DFT results

(010)-oriented La2AlSi surface (No. 11), 12.2 Å thick
functional: DFT-HSE06
N(E) within ~0.2 eV of EF: 0.439 states/eV per atom

BaCoNiP2 (No. 119)
functional: rMS-RPBEl
N(E) within ~0.2 eV of EF: 0.839 states/eV per atom

Sr2Sn2Bi (No. 65)
functional: v2-sregTM
N(E) within ~0.2 eV of EF: 0.341 states/eV per atom

(110)-oriented La8Zn surface (No. 139), 7.5 Å thick
functional: DFT-r2SCAN
N(E) within ~0.2 eV of EF: 1.347 states/eV per atom

(101)-oriented HfTa5Mo4 surface (No. 123), 6.3 Å thick
functional: DFT-r2SCAN
N(E) within ~0.2 eV of EF: 1.092 states/eV per atom

(10-11)-oriented Fe3Ga2 surface (No. 166), 8.3 Å thick
functional: DFT-PBEsol
N(E) within ~0.2 eV of EF: 0.874 states/eV per atom
spin polarization P close to the Fermi level: -36.67 %
maximum atom-resolved spin moment: 2.264 μ_B

(10-10)-oriented MoPt5 surface (No. 189), 12.4 Å thick
functional: r²SCAN+SOC
N(E) within ~0.2 eV of EF: 1.022 states/eV per atom

CaPd2GaGe (No. 129)
functional: vdW-DF-cx
N(E) within ~0.2 eV of EF: 0.531 states/eV per atom